[r²SCAN+rVV10] Ag2HgSiSe3S (Cm): calculated minimum direct band gap = 0.70 eV
[HSE] o-phosphorus(V) oxide: calculated minimum direct band gap = 7.67 eV
[HSE] IrSbTe (P2_13): calculated minimum direct band gap = 1.60 eV
[HSE] Ruddlesden-Popper Ba2SnO4 (I4/mmm): calculated minimum direct band gap = 4.71 eV, calculated SOC-corrected band gap = 4.36 eV
[HSE] KTa3O8 (P2_1/c): calculated minimum direct band gap = 5.11 eV
[r²SCAN+rVV10] GaSnS3 (P-31m): calculated minimum direct band gap = 1.11 eV
[HSE] pyrochlore Er2Pt2O7 (remark: 4f levels left out): calculated minimum direct band gap = 3.73 eV
[r²SCANh] HfSnO4 (Cmmm): calculated minimum direct band gap = 4.01 eV, ρ = 8.15 g/cc, decomposition energy (negative if stable) = 27 meV/atom
[HSE] Au2O(SeO3)2 (Pba2): calculated minimum direct band gap = 3.00 eV
[HSE] Ca2RuH6 (Fm-3m): calculated minimum direct band gap = 3.91 eV
[HSE06+D3] HfGeO3 (R-3): calculated minimum direct band gap = 4.12 eV, ρ = 6.57 g/cc, decomposition energy (negative if stable) = 295 meV/atom
[HSE] lithium oxide chloride (Pm-3m): calculated minimum direct band gap = 6.43 eV, ρ = 2.11 g/cc, decomposition energy (negative if stable) = 29 meV/atom